Calculated properties

cubic Tl$_4$SrZn$_3$F$_{12}$ (space group Im$\bar{3}$m, #229) by r2SCAN shifted to the HSE06 gap -> long-wavelength index of refraction 1.77, high-frequency dielectric constant 3.13, n at 589 nm 1.80, Abbe number (ν$_d$) 35, photon energy at which the direct absorption coefficient reaches 1 μm⁻¹ 5.38 eV, theoretical excess of the optical onset over the energy gap 0.11 eV
CuGa2Se3Br (space group Cm) by r2SCAN+rVV10 shifted to the HSE06 gap -> long-wavelength index of refraction 2.52, high-frequency dielectric constant 6.37, n at 589 nm 2.79, birefringence in the long-wavelength limit 0.064, birefringence Δn at 589 nm 0.132, photon energy at which the direct absorption coefficient reaches 1 μm⁻¹ 1.97 eV
1T-hafnium(IV) selenide by r2SCAN+rVV10 shifted to the HSE06 gap -> long-wavelength index of refraction 3.06, high-frequency dielectric constant 9.37, n at 589 nm 3.89, birefringence in the long-wavelength limit 0.479, birefringence Δn at 589 nm 0.894, photon energy at which the direct absorption coefficient reaches 1 μm⁻¹ 2.25 eV [observed: refractive index 2.84 (at 589 nm, only one index listed), electronic permittivity 8.05 (CdI2 type, in the basal plane, 298 K, infrared reflectance)]
tetragonal Cs$_2$TlNiOF$_5$ (space group I4mm, #107) by r2SCAN+U shifted to the HSE06 gap -> long-wavelength index of refraction 1.71, high-frequency dielectric constant 2.92, n at 589 nm 1.74, birefringence in the long-wavelength limit 0.135, birefringence Δn at 589 nm 0.149, Abbe number (ν$_d$) 26
monoclinic TlBe$_2$F$_5$ (space group C2/c, #15) by r2SCAN shifted to the HSE06 gap -> long-wavelength index of refraction 1.53, high-frequency dielectric constant 2.34, n at 589 nm 1.55, birefringence in the long-wavelength limit 0.005, birefringence Δn at 589 nm 0.005, Abbe number (ν$_d$) 45
CsBe4(BO3)3 (space group Pnma) by r2SCAN shifted to the HSE06 gap -> long-wavelength index of refraction 1.60, high-frequency dielectric constant 2.56, n at 589 nm 1.61, birefringence in the long-wavelength limit 0.032, birefringence Δn at 589 nm 0.034, Abbe number (ν$_d$) 83
triclinic C$_{30}$H$_{22}$Cl$_2$CuN$_2$O$_{12}$ (space group P$\bar{1}$, #2) by r2SCAN+rVV10 shifted to the HSE06 gap -> long-wavelength index of refraction 1.80, high-frequency dielectric constant 3.26, n at 589 nm 1.86, birefringence in the long-wavelength limit 0.423, birefringence Δn at 589 nm 0.489, Abbe number (ν$_d$) 20
Ba3U2VS9 (space group P-3m1) by r2SCAN+rVV10 shifted to the HSE06 gap -> long-wavelength index of refraction 2.92, high-frequency dielectric constant 8.52, n at 589 nm 2.46, birefringence in the long-wavelength limit 0.055, birefringence Δn at 589 nm 0.436, photon energy at which the direct absorption coefficient reaches 1 μm⁻¹ 1.48 eV
monoclinic C$_{12}$H$_9$F$_6$N$_4$P (space group P2$_1$, #4) by r2SCAN+rVV10 shifted to the HSE06 gap -> long-wavelength index of refraction 1.65, high-frequency dielectric constant 2.73, n at 589 nm 1.69, birefringence in the long-wavelength limit 0.212, birefringence Δn at 589 nm 0.237, Abbe number (ν$_d$) 26
triclinic C$_5$H$_5$N$_9$O$_6$ (space group P$\bar{1}$, #2) by r2SCAN+rVV10 shifted to the HSE06 gap -> long-wavelength index of refraction 1.84, high-frequency dielectric constant 3.39, n at 589 nm 1.92, birefringence in the long-wavelength limit 0.431, birefringence Δn at 589 nm 0.491, Abbe number (ν$_d$) 13
orthorhombic CsAl$_3$P$_6$O$_{20}$ (space group Aea2, #41) by r2SCAN shifted to the HSE06 gap -> long-wavelength index of refraction 1.54, high-frequency dielectric constant 2.36, n at 589 nm 1.55, birefringence in the long-wavelength limit 0.011, birefringence Δn at 589 nm 0.011, Abbe number (ν$_d$) 89
monoclinic Fe$_3$Te$_3$O$_9$(TeO$_3$) (space group P2$_1$/c, #14) by r2SCAN+U shifted to the HSE06 gap -> long-wavelength index of refraction 2.24, high-frequency dielectric constant 5.00, n at 589 nm 2.37, birefringence in the long-wavelength limit 0.163, birefringence Δn at 589 nm 0.212, photon energy at which the direct absorption coefficient reaches 1 μm⁻¹ 2.86 eV
tetragonal Mg$_{30}$NiVO$_{32}$ (space group P4/mmm, #123) by r2SCAN+U shifted to the HSE06 gap -> long-wavelength index of refraction 1.72, high-frequency dielectric constant 2.96, n at 589 nm 1.74, birefringence in the long-wavelength limit 0.000, birefringence Δn at 589 nm 0.000, Abbe number (ν$_d$) 59
tetragonal RbTlH$_2$Cl$_4$ (space group I422, #97) by r2SCAN shifted to the HSE06 gap+SOC -> long-wavelength index of refraction 1.80, high-frequency dielectric constant 3.23, n at 589 nm 1.84, birefringence in the long-wavelength limit 0.088, birefringence Δn at 589 nm 0.092, Abbe number (ν$_d$) 27
Rb2BePo2 (space group Ibam) by r2SCAN+rVV10 shifted to the HSE06 gap -> long-wavelength index of refraction 2.31, high-frequency dielectric constant 5.32, n at 589 nm 2.53, birefringence in the long-wavelength limit 0.126, birefringence Δn at 589 nm 0.148, photon energy at which the direct absorption coefficient reaches 1 μm⁻¹ 2.45 eV
rhombohedral calcium metagermanate (space group R$\bar{3}$, #148) by r2SCAN shifted to the HSE06 gap -> long-wavelength index of refraction 1.84, high-frequency dielectric constant 3.38, n at 589 nm 1.86, birefringence in the long-wavelength limit 0.027, birefringence Δn at 589 nm 0.029, Abbe number (ν$_d$) 53
tetragonal La$_2$OsO$_5$ (space group I4/m, #87) by r2SCAN shifted to the HSE06 gap -> long-wavelength index of refraction 2.31, high-frequency dielectric constant 5.33, n at 589 nm 2.53, birefringence in the long-wavelength limit 0.226, birefringence Δn at 589 nm 0.492, photon energy at which the direct absorption coefficient reaches 1 μm⁻¹ 2.07 eV
monoclinic RbLiCu$_2$(SO$_4$)$_2$(OH)·H$_2$O (space group Cm, #8) by r2SCAN shifted to the HSE06 gap -> long-wavelength index of refraction 2.07, high-frequency dielectric constant 4.28, n at 589 nm 1.59, birefringence in the long-wavelength limit 0.997, birefringence Δn at 589 nm 0.319, photon energy at which the direct absorption coefficient reaches 1 μm⁻¹ 0.82 eV
Cs2TlCrF6 (space group Fm-3m) by r2SCAN+U shifted to the HSE06 gap -> long-wavelength index of refraction 1.62, high-frequency dielectric constant 2.63, n at 589 nm 1.64, Abbe number (ν$_d$) 50, photon energy at which the direct absorption coefficient reaches 1 μm⁻¹ 6.53 eV, theoretical excess of the optical onset over the energy gap 0.79 eV
cubic Mg$_3$B$_7$O$_{13}$Br by r2SCAN shifted to the HSE06 gap -> long-wavelength index of refraction 1.68, high-frequency dielectric constant 2.84, n at 589 nm 1.70, Abbe number (ν$_d$) 80, photon energy at which the direct absorption coefficient reaches 1 μm⁻¹ 8.04 eV, theoretical excess of the optical onset over the energy gap 0.13 eV
monoclinic Tl$_3$Ca$_2$TaS$_6$ (space group C2/m, #12) by r2SCAN+rVV10 shifted to the HSE06 gap -> long-wavelength index of refraction 2.92, high-frequency dielectric constant 8.50, n at 589 nm 3.68, birefringence in the long-wavelength limit 0.447, birefringence Δn at 589 nm 1.194, photon energy at which the direct absorption coefficient reaches 1 μm⁻¹ 1.61 eV
orthorhombic C$_{12}$H$_{17}$N$_4$O$_6$P (space group Pmn2$_1$, #31) by r2SCAN+rVV10 shifted to the HSE06 gap -> long-wavelength index of refraction 1.72, high-frequency dielectric constant 2.95, n at 589 nm 1.75, birefringence in the long-wavelength limit 0.106, birefringence Δn at 589 nm 0.122, Abbe number (ν$_d$) 28
monoclinic RbBaCuCl$_4$ (space group P2$_1$/m, #11) by r2SCAN+rVV10 shifted to the HSE06 gap -> long-wavelength index of refraction 1.73, high-frequency dielectric constant 2.99, n at 589 nm 1.75, birefringence in the long-wavelength limit 0.040, birefringence Δn at 589 nm 0.045, Abbe number (ν$_d$) 41
BaCl4 (space group P-1) by r2SCAN+rVV10 shifted to the HSE06 gap -> long-wavelength index of refraction 1.94, high-frequency dielectric constant 3.75, n at 589 nm 2.01, birefringence in the long-wavelength limit 0.672, birefringence Δn at 589 nm 0.813, photon energy at which the direct absorption coefficient reaches 1 μm⁻¹ 4.08 eV